Calculations on hexagonal Ge$_{3}$C (P6$_{3}$mc, #186) with r²SCAN yield a formation enthalpy of 0.56 eV atom⁻¹.
Calculations on tetragonal lanthanum yttrium aluminum oxide (La$_{2}$YAlO$_{6}$) (P4/mmm, #123) with AM05 (remark: doubtful: it includes the strain energy of another functional's geometry) yield a formation enthalpy of -3.03 eV atom⁻¹.
Calculations on rhombohedral ordered Ba$_{2}$Mg$_{0.5}$Cd$_{0.5}$Sn (R$\bar{3}$m, #166) with SevenNet-0 (machine-learned potential) yield a formation enthalpy of -0.49 eV atom⁻¹.
Calculations on HfZr5N6 (C2/m) with PET-MAD-S 1.6 (machine-learned potential) yield a formation enthalpy of -1.97 eV atom⁻¹.
Calculations on tetragonal ordered CuIn$_{0.5}$Al$_{0.5}$Te$_{2}$ (I$\bar{4}$, #82) with SevenNet-l3i5 (machine-learned potential) yield a formation enthalpy of -0.32 eV atom⁻¹.
With PET-MAD-S 1.6+D3(BJ) (machine-learned potential), we obtain for rhombohedral yttrium scandium indium nitride (YSc$_{2}$InN$_{4}$) (R$\bar{3}$m, #166) a formation enthalpy of -1.64 eV atom⁻¹.
With TPSS, we obtain for monoclinic Si$_{8}$C$_{5}$Ge$_{3}$ (Pm, #6) (remark: doubtful: it includes the strain energy of another functional's geometry) a formation enthalpy of 0.33 eV atom⁻¹.
With PBE, we obtain for orthorhombic strontium lead tin oxide (SrPbSn$_{2}$O$_{6}$) (Pmm2, #25) a formation enthalpy of -1.77 eV atom⁻¹.
With PBEsol, we obtain for orthorhombic In$_{6}$P$_{5}$As (Pmm2, #25) (remark: doubtful: it includes the strain energy of another functional's geometry) a formation enthalpy of -0.21 eV atom⁻¹.
Calculations on monoclinic ordered MoSnS$_{2.5}$Se$_{1.5}$ (Cm, #8) with rev-vdW-DF2 yield a formation enthalpy of -0.46 eV atom⁻¹.
With r²SCAN, we obtain for tetragonal intermetallic ScMn$_{4}$Al$_{8}$ (I4/mmm, #139) (remark: doubtful: it includes the strain energy of another functional's geometry) a formation enthalpy of -0.26 eV atom⁻¹.
Calculations on tetragonal intermetallic TiWRu$_{2}$ (P4/mmm, #123) with PBE yield a formation enthalpy of -0.27 eV atom⁻¹.
With PBE, we obtain for tetragonal manganese zinc telluride (MnZnTe$_{2}$) (P$\bar{4}$m2, #115) (remark: not the ground state; doubtful: it includes the strain energy of another functional's geometry) a formation enthalpy of -0.26 eV atom⁻¹.
Calculations on orthorhombic Pb$_{4}$Sn$_{2}$P$_{2}$O$_{13}$ (Imm2, #44) with PBE yield a formation enthalpy of -1.51 eV atom⁻¹.
Calculations on RhCo2Ni (P3m1) with PBE yield a formation enthalpy of 0.05 eV atom⁻¹.
With PET-OMAD-S+D3(BJ) (machine-learned potential), we obtain for trigonal Cd$_{2}$AsI (P3m1, #156) a formation enthalpy of -0.22 eV atom⁻¹.
With rev-vdW-DF2, we obtain for tetragonal Pb$_{2}$OS (P$\bar{4}$m2, #115) a formation enthalpy of -0.61 eV atom⁻¹.
Calculations on trigonal Ti$_{2}$NbCP$_{2}$ (P3m1, #156) with PBE (remark: doubtful: it includes the strain energy of another functional's geometry) yield a formation enthalpy of -0.89 eV atom⁻¹.
Calculations on hexagonal tantalum tungsten telluride (TaWTe$_{4}$) (P$\bar{6}$m2, #187) with PBE (remark: doubtful: it includes the strain energy of another functional's geometry) yield a formation enthalpy of -0.22 eV atom⁻¹.
Calculations on trigonal intermetallic AuCu$_{5}$Sn$_{6}$ (P$\bar{3}$m1, #164) with r2SCAN+rVV10 (remark: doubtful: it includes the strain energy of another functional's geometry) yield a formation enthalpy of -0.05 eV atom⁻¹.
Calculations on tetragonal iridium silver aluminum arsenide (Ir$_{2}$Ag$_{2}$AlAs) (P4mm, #99) with PBE (remark: doubtful: it includes the strain energy of another functional's geometry) yield a formation enthalpy of -0.16 eV atom⁻¹.
Calculations on rhombohedral ordered Mg$_{0.2}$Zn$_{0.8}$O (R3m, #160) with rSCAN (remark: doubtful: it includes the strain energy of another functional's geometry) yield a formation enthalpy of -1.91 eV atom⁻¹.
Calculations on V2RuCoGe2 (Pmn21) with PBEsol yield a formation enthalpy of -0.28 eV atom⁻¹.
Calculations on monoclinic Sn$_{3}$Ge$_{2}$Si (Cm, #8) with PET-OMat-S (machine-learned potential) yield a formation enthalpy of 0.08 eV atom⁻¹.